DFT results

LDA predicts that PtNbS2TeSe (P1, no. 1) (remark: doubtful: it includes the strain energy of another functional's geometry) has a NbPtS2Se2–NbPtS2Te2 mixing energy (Cm endmembers as reference) of 5.679 meV/atom.